Computed values

| compound | space group | system | method | result |
|---|---|---|---|---|
| hexagonal GeMn2 | P63/mmc, No. 194 | substitutional As on the Ge site, dopant: As, 16.7% | DFT-PBEsol | lattice parameter along the a axis 4.099 Å; cell parameter along the c axis 4.971 Å; doped-site bond distance d_avg, averaged over the 11 nearest neighbours 2.541 Å; lattice volume change on a per-atom basis -0.639 % |
| orthorhombic Al2B3Ga3P8 | P222, No. 16 | - | DFT-r2SCAN | lattice parameter along the a axis 5.068 Å; b-axis lattice constant 5.095 Å; cell parameter along the c axis 10.44 Å |
| cubic AgCo4Ta | F-43m, No. 216 | substitutional Cu on the Ag site, on 1 of 4 sublattice sites | DFT-PBEsol | lattice parameter along the a axis 6.602 Å; doped-site bond distance d_avg, averaged over the 16 nearest neighbours 2.732 Å; lattice volume change on a per-atom basis -1.238 % |
| trigonal MgTe6Zn5 | P3m1, No. 156 | substitutional Al on the Zn site (site 2 of 5), on 1 of 15 sublattice sites | DFT-r2SCAN | lattice parameter along the a axis 4.381 Å; cell parameter along the c axis 21.46 Å; doped-site bond distance d_avg, averaged over the 4 nearest neighbours 2.705 Å; lattice volume change on a per-atom basis 1.122 % |